{"formula": "Zr2SiGeO8", "sg": "I-4m2", "xc": "hybrid DFT (HSE06)", "remark": "doubtful: it includes the strain energy of another functional's geometry", "enthalpy of mixing ΔH_mix from the I41/amd end members ZrSiO4 and ZrGeO4 [meV atom⁻¹]": 5.625}